DFT results

monoclinic hafnia (space group P2_1/c), defect pair of a Si dopant on a Hf site and a Ti dopant on a Hf site, charge +1, spin 1/2, about C1 symmetry, nucleus: O with 1 Si at 1.77 Å and 2 Hf at 2.35 to 2.50 Å, with the most spin
functional: HSE
remark: a lower, rearranged state exists
p-projected spin magnetization within the atom's PAW sphere: 0.411 electrons

theta-aluminum oxide, defect pair of a missing Al atom and H in an interstitial position, charge 0, spin 1, on the Al site with 4 O at a mean 1.77 Å, about C1 symmetry, nucleus: O with 3 Al at 1.80 to 1.94 Å, 4.78 Å from the atom with the most spin
functional: HSE
p-projected spin magnetization within the atom's PAW sphere: 0.393 electrons

HfZrO4 (space group Pc), Y on Hf's site, polar orthorhombic phase, Hf and Zr in alternate (001) planes, charge +1, spin 1, about C1 symmetry, nucleus: O with 2 Zr at 2.11 to 2.16 Å, 1 O at 2.29 Å and 1 Y at 2.35 Å, 4.38 Å from the atom with the most spin
functional: HSE
remark: a lower, rearranged state exists; the defect's images may have set the spin's place
p-projected spin magnetization within the atom's PAW sphere: 0.461 electrons